Computed values

PbSrAsSbO6 (space group F-43m) | HSE (remark: doubtful: two programs disagree under PBEsol) | calculated lowest direct band-gap energy E_dir 2.503 eV
orthorhombic AgCNS (space group Pnnm), uniaxial [001] strain of +1% | GW (G₀W₀@r²SCAN) | calculated lowest direct band-gap energy E_dir 3.892 eV